{"compound": "CsNiC2N2Cl", "space_group": "#139", "system": "neutral vacancy on the Cs sublattice, 28-atom simulation cell, with respect to the elemental phases", "method": "DFT-PBEsol", "ΔEf [eV]": 3.88}
{"compound": "Ga3Al5As7Sb", "space_group": "#8", "system": "neutral vacancy on the As sublattice (site 6 of 7), 32-atom simulation cell, with respect to the elemental phases", "method": "DFT-PBEsol", "ΔEf [eV]": 3.43}
{"compound": "Hf3VCo4Si4", "space_group": "#6", "method": "DFT-PBEsol", "near-Fermi-level density of states (DOS, window half-width ≈ 0.4 eV) [states/eV per atom]": 0.715, "ΔH_mix relative to HfCoSi (Pnma) and VCoSi (Pnma) [meV per atom]": 15.66}
{"compound": "Ba3SrIn2Ga2O10", "space_group": "#1", "method": "DFT-HSE06", "remark": "doubtful: it includes the strain energy of another functional's geometry", "ΔH_mix relative to Ba2InGaO5 (Ima2) and Sr2InGaO5 (Ima2) [meV per atom]": 3.112}
{"compound": "HgZn3STe3", "space_group": "P3m1", "system": "(11-20) surface, 6.4 Å film", "method": "DFT-r2SCAN", "calculated electronic band gap [eV]": 2.03}
{"compound": "Ti4C3Bi", "space_group": "#166", "method": "r²SCAN+SOC", "ΔHf [eV/atom]": -0.81}
{"compound": "Li2UN2", "space_group": "P-3m1", "system": "neutral Li vacancy, 30-atom cell", "method": "DFT-PBEsol", "near-Fermi-level density of states (DOS, window half-width ≈ 0.4 eV) [states/eV per atom]": 0.881, "DOS spin polarization near EF [%]": 59.39, "total spin magnetic moment of the cell [μB]": 10.7, "maximum local spin moment [μB]": 1.326}
{"compound": "gamma-nickel orthosilicate", "system": "Ca atom occupying a Ni lattice site, sublattice concentration 1/16", "method": "BEEF-vdW", "total spin magnetic moment of the cell [μB]": 30, "maximum local spin moment [μB]": 1.580}
{"compound": "YbGa2Al2", "space_group": "I4/mmm", "system": "(100) surface, 6.2 Å film", "method": "rVV10", "remark": "doubtful: it includes the strain energy of another functional's geometry", "γ_surf [J/m²]": 0.97}
{"compound": "Pd3AuZn4", "space_group": "#123", "system": "(110) facet, 6.1 Å thick film", "method": "vdW-DF2", "near-Fermi-level density of states (DOS, window half-width ≈ 0.2 eV) [states/eV per atom]": 0.321}
{"compound": "Ba2RhNi", "space_group": "R3m", "system": "neutral Ba vacancy (site 1 of 2), 28-atom cell, from the pure elements", "method": "DFT-PBEsol", "ΔEf [eV]": 2.47}
{"compound": "phi-AgIn2", "space_group": "I4/mcm", "system": "Ca substituting for In, 1 in 16", "method": "DFT-HSE06", "substitutional energy [eV]": -1.08}